{"compound": "Y3RhSi3", "space_group": "C2/m", "method": "r²SCAN+rVV10", "maximum plasma frequency [eV]": 2.53, "plasma frequency anisotropy ω_p,max/ω_p,mid": 1.2}
{"compound": "Ca4Cu3IrN4", "space_group": "Cmmm", "method": "PBEsol", "net spin moment [μ_B/atom]": 0.00}